Simulation summary

Crystal; Case; Functional; Remark; Result
low-density non-crystalline InGaZnO4 (mass density 5.53 g/cm³); "O atom (of a hydroxyl; neighbours In at 2.06 Å (which has 5 O), In at 2.10 Å (6 O); H at 0.988 Å; 0.99 Å from the defect) at interstitial H (charge +1; as a hydroxyl; nearest metals In at 2.6 Å, In at 2.6 Å, Ga at 2.8 Å, Zn at 3.1 Å and In at 3.1 Å)"; r2SCAN; "such values missed their lab check; a learned potential made the glass; includes a lasting rearrangement of the glass; the sign means little, as η is near 1"; "nuclear quadrupole coupling constant C_Q of ¹⁷O 6.02 MHz; asymmetry parameter η of the electric field gradient tensor 0.80"
process HF + Si(OH)3(OBF(OH)) → BF2(OH) + Si(OH)4 in the aqueous phase; 1 mol dm⁻³ in pure water, undissociated forms, no explicit solvent; ωB97M-V/C-PCM//B3LYP-D4; ωB97M-V favors borates' fluorination far too much, to judge by measurements; Gibbs free energy of reaction at 25 °C -11.1 kJ mol⁻¹
amorphous In-Ga-Zn oxide (In:Ga:Zn = 2:1:1); "O atom (bonded to 1 In and 2 Ga; 2.65 Å from the defect) at an O vacancy holding two H (charge 0; as two H on metals; the missing O was bonded to 1 In, 1 Ga and 2 Zn; nearest metals In at 1.9 Å, Ga at 2.0 Å, Zn at 2.1 Å, Zn at 2.2 Å and Zn at 3.6 Å)"; HSE06 on r2SCAN geometries; "such values missed their lab check; a learned potential made the glass; the sign means little, as η is near 1"; nuclear quadrupole coupling constant C_Q of ¹⁷O 4.66 MHz
the gas-phase ion-pair formation e⁻ + [LiH]2 → LiH⁺ (as loosely held pieces) + LiH⁻ + e⁻; -; PBE0-D3(BJ)//ωB97X-D3(BJ); not checked against measurements; minimum energy thermochemically required for the reaction at 0 K 9.18 eV